Calculated properties

Formula	Symmetry	Case	Functional	Ionization energy [eV]	observed
Na2S	Fm-3m	(110) surface, 11.3 Å film	DFT-PBE	4.57	-
(0 0 1) SC16 AsGa surface	-	3.5 Å thick film	DFT (r2SCAN)	5.71	AsGa (F-43m): ionisation energy 5.58 eV ((001) face, c(4x4) reconstruction, work function plus Fermi level position 0.73 eV)